Computed values

We ran r2SCAN-D4/SMD//B3LYP-D4 with no outer waters and a literature proton hydration energy on the aqueous equilibrium HS⁻ ⇌ S²⁻ + H⁺ (ligand, in any protonation state: sulfide) (remark: the same calculation in ωB97M-V/SMD missed its lab check; the method's mean absolute error on like measurements is 3.4 log units) and found that its pKa at 25 °C is 40.6. We ran PBE0-D3(BJ)/SMD//B3LYP-D4 with no outer waters and a literature proton hydration energy on the formation of the [AsOCl(OH)]⁻ anion by H⁺ release from aqueous [AsCl(OH)2] (remark: the same calculation in ωB97M-V/SMD missed its lab check; the method's mean absolute error on like measurements is 4.1 log units) and found that its pKa at 25 °C is 9.8. We ran DLPNO-CCSD(T)/CBS//B3LYP-D4 plus ωB97M-V/SMD solvation with no outer waters and a literature proton hydration energy on [WO2(OH)(H2O)3]⁺(aq) = [WO2(OH)2(H2O)2](aq) + H⁺(aq) (remark: the same calculation in ωB97M-V/SMD missed its lab check; the method's mean absolute error on like measurements is 4.4 log units) and found that its pKa at 25 °C is -4.2. When the aqueous equilibrium [Mo(OH)4(H2O)2] ⇌ [Mo(OH)5(H2O)]⁻ + H⁺ is calculated with LC-ωPBE-D3(BJ)/SMD//B3LYP-D4 with no outer waters and a literature proton hydration energy (remark: the same calculation in ωB97M-V/SMD missed its lab check; the method's mean absolute error on like measurements is 4.1 log units), the pKa at 25 °C is 10.7. We ran LC-ωPBE-D3(BJ)/SMD//B3LYP-D4 with no outer waters and a literature proton hydration energy on the aqueous equilibrium H4P2O7 ⇌ H3P2O7⁻ + H⁺ (ligand, in any protonation state: pyrophosphate) (remark: the same calculation in ωB97M-V/SMD missed its lab check; the method's mean absolute error on like measurements is 3.8 log units) and found that its pKa at 25 °C is -1.2. When the ionization equilibrium [Cu(C2H6O7P2)(H2O)3] + H2O ⇌ H⁺ + [Cu(C2H5O7P2)(H2O)4]⁻ in water (ligand, in any protonation state: 1-hydroxyethane-1,1-diphosphonate) is calculated with r2SCAN-D4/SMD//B3LYP-D4 with no outer waters and a literature proton hydration energy (remark: the same calculation in ωB97M-V/SMD missed its lab check; the method's mean absolute error on like measurements is 4.0 log units), the pKa at 25 °C is 6.9. When the formation of the [PtCl2(OH)3(H2O)]⁻ anion by H⁺ release from aqueous [PtCl2(OH)2(H2O)2] is calculated with LC-ωPBE-D3(BJ)/SMD//B3LYP-D4 with no outer waters and a literature proton hydration energy (remark: the same calculation in ωB97M-V/SMD missed its lab check; the method's mean absolute error on like measurements is 4.1 log units), the pKa at 25 °C is 4.1. We ran r2SCAN-D4/SMD//B3LYP-D4 with no outer waters and a literature proton hydration energy on the aqueous equilibrium [NbO(O2)(OH)2(H2O)2]⁻ ⇌ [NbO(O2)(OH)3(H2O)]²⁻ + H⁺ (ligand, in any protonation state: peroxide) (remark: the same calculation in ωB97M-V/SMD missed its lab check; the method's mean absolute error on like measurements is 4.0 log units) and found that its pKa at 25 °C is 12.4. We ran ωB97M-V/SMD//B3LYP-D4 with 12 explicit outer waters plus a DLPNO-CCSD(T) correction found without them on the aqueous equilibrium [PbF(H2O)3]⁺ ⇌ [PbF(OH)(H2O)2] + H⁺ (remark: the same calculation in ωB97M-V/SMD missed its lab check; the method's mean absolute error on like measurements is 1.9 log units) and found that its pKa at 25 °C is 5.7. We ran ωB97M-V/C-PCM//B3LYP-D4 with no outer waters and a literature proton hydration energy on the aqueous equilibrium [Ge(C2O4)(OH)2(H2O)2] ⇌ [Ge(C2O4)(OH)3(H2O)]⁻ + H⁺ (ligand, in any protonation state: oxalate) (remark: the same calculation in ωB97M-V/SMD missed its lab check) and found that its pKa at 25 °C is -6.4. When [Cu(HSO4)(H2O)5]⁺(aq) = [Cu(SO4)(H2O)5](aq) + H⁺(aq) (ligand, in any protonation state: sulfate) is calculated with r2SCAN-D4/SMD//B3LYP-D4 with 12 explicit outer waters (remark: the same calculation in ωB97M-V/SMD missed its lab check; the method's mean absolute error on like measurements is 2.6 log units), the pKa at 25 °C is -3.2. We ran r2SCAN-D4/SMD//B3LYP-D4 with no outer waters and a literature proton hydration energy on the aqueous equilibrium C4H7NO4 ⇌ C4H6NO4⁻ + H⁺ (ligand, in any protonation state: L-aspartate) (remark: the same calculation in ωB97M-V/SMD missed its lab check; the method's mean absolute error on like measurements is 3.4 log units) and found that its pKa at 25 °C is 7.0. We ran r2SCAN-D4/SMD//B3LYP-D4 with 12 explicit outer waters on the aqueous equilibrium [Hf(C2O4)(OH)2(H2O)3] ⇌ [Hf(C2O4)(OH)3(H2O)]⁻ + H2O + H⁺ (ligand, in any protonation state: oxalate) (remark: the same calculation in ωB97M-V/SMD missed its lab check; the method's mean absolute error on like measurements is 2.6 log units) and found that its pKa at 25 °C is 6.4. When the aqueous-phase deprotonation reaction [Ga(H2PO4)(H2O)5]²⁺ → [Ga(H2PO4)(OH)(H2O)4]⁺ + H⁺ (ligand, in any protonation state: phosphate) is calculated with r2SCAN-D4/SMD//B3LYP-D4 with no outer waters and a literature proton hydration energy (remark: the same calculation in ωB97M-V/SMD missed its lab check; the method's mean absolute error on like measurements is 4.0 log units), the pKa at 25 °C is -0.6. When the reaction [SbF2(OH)(H2O)2](aq) ⇌ [SbF2(OH)2]⁻(aq) + H2O + H⁺(aq) is calculated with r2SCAN-D4/SMD//B3LYP-D4 with 12 explicit outer waters (remark: the same calculation in ωB97M-V/SMD missed its lab check; the method's mean absolute error on like measurements is 2.6 log units; a structure keeps a stray imaginary mode), the pKa at 25 °C is 2.6. When the reaction [Ba(NH3)(H2O)8]²⁺ ⇌ [Ba(NH3)(OH)(H2O)5]⁺ + 2 H2O + H⁺ in aqueous solution is calculated with PBE0-D3(BJ)/SMD//B3LYP-D4 with 12 explicit outer waters (remark: the same calculation in ωB97M-V/SMD missed its lab check; the method's mean absolute error on like measurements is 2.2 log units), the pKa at 25 °C is 10.3.